Task: estimate the r²SCAN+rVV10 result for InSiAsO6 (P312).
Answer: electron band mass 0.31 m_0

Task: estimate the r²SCAN+rVV10 result for Be3SiPS2Br3 (I212121).
Answer: shear elastic modulus 34 GPa and Young modulus 81 GPa

Task: estimate the r2SCAN result for Fe2ZrGa (Fm-3m) (remark: the magnetic order is undecided).
Answer: magnetic moment per atom 1.18 μB/atom

Q: What does r2SCAN give for the (10-12) facet of Sc2Mg3Sn3 (P63/mcm)?
A: The E_surf is 0.76 J m⁻².

Task: estimate the DD-RSH-CAM with spin-orbit coupling result for spinel ZnGa2O4 (Fd-3m).
Answer: theoretical VBM–CBM gap 5.84 eV

Task: estimate the r²SCAN+rVV10 result for ScZr2N2 (R-3m) (remark: the magnetic order is undecided).
Answer: maximum on-site magnetic moment 0.06 μ_B, saturation magnetization 0.08 T and absolute value of the spin polarization at EF 34 %

Q: What does r²SCAN+rVV10 give for MgAl2Se4 (R-3m)?
A: The average volume per atom is 24.0 Å³/atom.

Q: What does r2SCAN give for Zr3Ga2N2 (R-3m)?
A: The magnetic moment per atom is 0.00 μB/atom.